{"compound": "Zn2CdHgAs8", "space_group": "C222", "method": "sX-LDA", "remark": "doubtful", "computed band-gap energy [eV]": 0.5}
{"compound": "Cu4SnGeTe6", "space_group": "Cm", "method": "PBEsol", "computed band-gap energy [eV]": 0.0}
{"compound": "Ir3Ga2Al", "space_group": "P4/mmm", "system": "(1 1 0) facet, 8.5 Å thin film", "method": "MS1", "computed band-gap energy [eV]": 0.0}
{"compound": "SrSn2Ge2", "space_group": "P-3m1", "method": "HSE12s+SOC", "computed band-gap energy [eV]": 0.0}
{"compound": "RhAg8", "space_group": "I4/mmm", "system": "(110) surface, 12.0 Å film", "method": "HSE06", "computed band-gap energy [eV]": 0.0}
{"compound": "Cd3SSe2", "space_group": "P63mc", "system": "(10-10) facet, 3.7 Å thin film", "method": "r2SCAN", "computed band-gap energy [eV]": 2.2}
{"compound": "Pb3Sn2Se4Te", "space_group": "R3m", "system": "(11-20) facet, 8.6 Å thin film", "method": "HSE06", "computed band-gap energy [eV]": 1.4}
{"compound": "PtInF6", "space_group": "C2/m", "system": "sheet, 1 layer", "method": "HSE06+D3(BJ)", "computed band-gap energy [eV]": 0.0}